Relaxed structures from a DFT study of an N vacancy near the interface of pseudomorphic Al0.25Ga0.75N on GaN(0001)

They can include metastable forms and reference structures, such as a clean host or a free molecule. Learned potentials proposed many of the starting structures, and made any amorphous part.

A reaction's end (Al20Ga140H2N159, charge +1), relaxed in HSE06:
321
Lattice="12.7344 0 0 0 11.0283 0 0 0 25.7721" pbc="T T T"
N 3.175 1.843 0.671
N 6.357 1.845 0.711
N 9.542 1.839 0.662
N 12.726 1.846 0.715
N 1.58 4.6 0.715
N 4.765 4.6 0.712
N 7.941 4.602 0.703
N 11.133 4.602 0.712
N 3.174 7.36 0.713
N 6.355 7.359 0.666
N 9.537 7.366 0.704
N 12.73 7.362 0.663
N 1.586 10.115 0.716
N 4.764 10.113 0.714
N 7.951 10.115 0.71
N 11.133 10.115 0.712
Ga 1.589 0.927 1.331
Ga 4.762 0.926 1.331
Ga 7.953 0.927 1.328
Ga 11.128 0.927 1.327
Ga 3.174 3.676 1.329
Ga 6.354 3.681 1.339
Ga 9.53 3.673 1.309
Ga 12.724 3.683 1.337
Ga 1.578 6.443 1.327
Ga 4.77 6.442 1.33
Ga 7.943 6.444 1.323
Ga 11.136 6.454 1.31
Ga 3.176 9.195 1.345
Ga 6.358 9.191 1.329
Ga 9.541 9.2 1.34
Ga 12.726 9.193 1.331
N 1.582 0.928 3.299
N 4.762 0.925 3.293
N 7.949 0.928 3.289
N 11.132 0.929 3.294
N 3.167 3.679 3.296
N 6.347 3.681 3.295
N 9.517 3.674 3.265
N 12.713 3.689 3.305
N 1.577 6.441 3.294
N 4.763 6.441 3.293
N 7.943 6.445 3.284
N 11.128 6.466 3.266
N 3.173 9.194 3.304
N 6.356 9.196 3.291
N 9.54 9.208 3.297
N 12.724 9.198 3.295
Ga 11.091 4.626 3.847
Ga 3.176 1.842 3.929
Ga 6.356 1.843 3.921
Ga 9.538 1.845 3.919
Ga 12.723 1.842 3.91
Ga 1.582 4.605 3.908
Ga 4.761 4.603 3.921
Ga 7.936 4.606 3.909
Ga 3.172 7.356 3.927
Ga 6.353 7.36 3.924
Ga 9.531 7.37 3.91
Ga 12.723 7.362 3.921
Ga 1.582 10.114 3.925
Ga 4.767 10.114 3.924
Ga 7.945 10.12 3.921
Ga 11.134 10.119 3.926
N 11.052 4.651 5.787
N 3.179 1.84 5.891
N 6.36 1.843 5.883
N 9.549 1.847 5.885
N 12.728 1.868 5.906
N 1.561 4.59 5.902
N 4.753 4.599 5.882
N 7.927 4.61 5.87
N 3.163 7.345 5.894
N 6.35 7.36 5.884
N 9.525 7.381 5.872
N 12.726 7.356 5.887
N 1.583 10.117 5.887
N 4.766 10.11 5.886
N 7.947 10.123 5.882
N 11.142 10.129 5.894
Ga 12.634 3.737 6.325
Ga 1.594 0.922 6.521
Ga 4.775 0.917 6.52
Ga 7.953 0.928 6.516
Ga 11.141 0.937 6.525
Ga 3.175 3.671 6.519
Ga 6.349 3.68 6.51
Ga 9.511 3.69 6.484
Ga 1.575 6.428 6.526
Ga 4.765 6.434 6.518
Ga 7.943 6.446 6.509
Ga 11.111 6.466 6.486
Ga 3.177 9.188 6.516
Ga 6.361 9.196 6.517
Ga 9.54 9.213 6.512
Ga 12.73 9.196 6.52
H 12.145 4.045 7.962
N 9.509 3.677 8.449
N 1.648 0.86 8.478
N 4.797 0.902 8.478
N 7.981 0.926 8.475
N 11.199 0.966 8.493
N 3.248 3.652 8.476
N 6.378 3.666 8.471
N 1.571 6.362 8.495
N 4.779 6.421 8.479
N 7.956 6.442 8.47
N 11.114 6.486 8.451
N 0.01 9.178 8.482
N 3.197 9.153 8.478
N 6.377 9.19 8.476
N 9.557 9.223 8.474
Ga 3.22 1.814 9.126
Ga 6.384 1.831 9.116
Ga 9.565 1.846 9.118
H 0.697 3.264 9.06
Ga 4.819 4.591 9.123
Ga 7.937 4.606 9.112
Ga 10.999 4.686 9.069
Ga 3.192 7.327 9.124
Ga 12.73 7.339 9.121
Ga 6.366 7.357 9.113
Ga 9.526 7.391 9.112
Ga 1.619 10.058 9.126
Ga 4.786 10.095 9.118
Ga 7.958 10.122 9.118
Ga 11.156 10.11 9.12
Ga 0.099 1.677 9.23
Ga 1.77 4.588 9.228
N 11.18 4.577 10.998
N 0.017 1.793 11.138
N 3.198 1.829 11.077
N 6.381 1.83 11.071
N 9.568 1.831 11.066
N 1.636 4.6 11.137
N 4.794 4.588 11.078
N 7.981 4.593 11.066
N 0.013 7.343 11.068
N 3.194 7.338 11.075
N 6.376 7.346 11.066
N 9.562 7.342 11.065
N 1.605 10.094 11.079
N 4.788 10.102 11.073
N 7.967 10.106 11.072
N 11.155 10.103 11.072
Ga 4.793 0.909 11.721
Ga 7.971 0.914 11.717
Ga 11.136 0.9 11.744
Ga 0.027 3.659 11.703
Ga 6.389 3.668 11.71
Ga 9.569 3.665 11.703
Ga 1.604 6.446 11.745
Ga 4.792 6.426 11.722
Ga 7.966 6.431 11.714
Ga 11.159 6.428 11.703
Ga 0.009 9.181 11.722
Ga 3.202 9.178 11.712
Ga 6.379 9.182 11.717
Ga 9.558 9.183 11.706
Ga 1.632 0.892 11.755
Ga 3.226 3.654 11.755
N 0.009 3.67 13.642
N 9.561 9.183 13.648
N 1.64 0.925 13.697
N 4.758 0.929 13.676
N 8.001 0.932 13.672
N 11.119 0.927 13.688
N 3.201 3.631 13.696
N 9.569 3.639 13.657
N 6.382 3.67 13.651
N 1.572 6.449 13.69
N 4.816 6.444 13.677
N 7.939 6.445 13.669
N 11.183 6.438 13.657
N 0.008 9.148 13.676
N 6.378 9.15 13.673
N 3.195 9.182 13.654
Ga 0.01 1.833 14.299
Al 3.201 1.827 14.299
Ga 6.38 1.834 14.299
Al 9.559 1.835 14.283
Ga 1.601 4.588 14.3
Ga 4.795 4.59 14.306
Ga 7.972 4.59 14.292
Ga 11.156 4.588 14.297
Al 0.006 7.346 14.285
Ga 3.197 7.349 14.306
Al 6.378 7.348 14.282
Ga 9.56 7.346 14.291
Ga 1.604 10.094 14.307
Ga 4.785 10.102 14.3
Ga 7.971 10.103 14.295
Ga 11.148 10.098 14.304
N 3.193 1.832 16.185
N 9.557 1.838 16.172
N 0.007 1.87 16.249
N 6.375 1.869 16.249
N 1.568 4.572 16.25
N 7.938 4.573 16.244
N 11.181 4.574 16.246
N 0.003 7.347 16.174
N 6.375 7.348 16.172
N 9.559 7.382 16.243
N 7.997 10.089 16.247
N 4.815 4.575 16.254
N 3.191 7.383 16.254
N 1.628 10.085 16.255
N 4.752 10.087 16.251
N 11.119 10.087 16.252
Ga 1.605 0.918 16.86
Ga 4.777 0.918 16.861
Ga 7.974 0.92 16.856
Ga 11.141 0.921 16.855
Al 0.007 3.672 16.853
Ga 3.191 3.664 16.859
Al 6.376 3.672 16.852
Ga 9.558 3.665 16.857
Ga 1.59 6.433 16.857
Ga 4.791 6.435 16.86
Ga 7.959 6.434 16.853
Ga 11.155 6.433 16.857
Ga 0.005 9.176 16.86
Al 3.191 9.186 16.857
Ga 6.374 9.178 16.856
Al 9.556 9.185 16.851
N 0.002 3.675 18.742
N 6.371 3.675 18.741
N 3.187 9.189 18.744
N 9.553 9.188 18.74
N 1.627 0.936 18.812
N 4.747 0.936 18.813
N 7.995 0.936 18.809
N 11.113 0.937 18.809
N 3.186 3.638 18.812
N 9.554 3.638 18.809
N 11.177 6.45 18.81
N 1.561 6.45 18.81
N 4.811 6.451 18.812
N 7.93 6.45 18.807
N 0.002 9.151 18.812
N 6.37 9.151 18.809
Ga 0.002 1.845 19.416
Al 3.186 1.837 19.415
Ga 6.371 1.845 19.416
Al 9.553 1.837 19.413
Ga 1.587 4.59 19.416
Ga 4.785 4.59 19.415
Ga 7.955 4.59 19.415
Ga 11.152 4.59 19.416
Al 0.002 7.351 19.415
Ga 3.186 7.359 19.416
Al 6.37 7.351 19.413
Ga 9.553 7.359 19.415
Ga 1.601 10.104 19.417
Ga 4.772 10.104 19.417
Ga 7.968 10.104 19.414
Ga 11.137 10.104 19.414
N 3.182 1.839 21.303
N 9.55 1.839 21.302
N -0.001 7.353 21.303
N 6.366 7.354 21.301
N -0.001 1.877 21.372
N 6.366 1.876 21.371
N 1.558 4.577 21.372
N 4.806 4.578 21.372
N 7.925 4.577 21.371
N 11.174 4.578 21.372
N 3.182 7.391 21.372
N 9.55 7.391 21.371
N 1.623 10.092 21.373
N 4.742 10.091 21.373
N 7.99 10.092 21.37
N 11.109 10.092 21.37
Ga 1.598 0.925 21.974
Ga 4.766 0.924 21.974
Ga 7.965 0.924 21.972
Ga 11.134 0.925 21.972
Ga 3.182 3.668 21.974
Al 6.364 3.677 21.973
Ga 9.549 3.669 21.972
Al 12.733 3.677 21.975
Ga 1.583 6.439 21.973
Ga 4.781 6.439 21.973
Ga 7.949 6.439 21.971
Ga 11.148 6.439 21.973
Al 3.182 9.191 21.976
Ga 6.365 9.183 21.973
Al 9.549 9.193 21.973
Ga 12.733 9.184 21.973
N 1.621 0.943 23.933
N 4.735 0.942 23.931
N 7.987 0.942 23.928
N 11.104 0.942 23.93
N 3.177 3.64 23.932
N 9.544 3.64 23.93
N 6.359 3.679 23.866
N 12.729 3.68 23.87
N 1.553 6.456 23.931
N 4.803 6.456 23.93
N 7.917 6.458 23.927
N 11.171 6.458 23.931
N 3.178 9.194 23.87
N 6.361 9.155 23.93
N 9.546 9.196 23.866
N 12.73 9.156 23.93
Al 3.178 1.842 24.54
Ga 6.361 1.846 24.527
Al 9.545 1.84 24.533
Ga 12.729 1.846 24.528
Ga 1.582 4.597 24.528
Ga 4.773 4.597 24.528
Ga 7.946 4.598 24.522
Ga 11.14 4.597 24.526
Ga 3.178 7.361 24.529
Al 6.36 7.357 24.537
Ga 9.542 7.364 24.522
Al 12.73 7.358 24.535
Ga 1.591 10.111 24.53
Ga 4.765 10.11 24.529
Ga 7.957 10.111 24.527
Ga 11.133 10.111 24.527
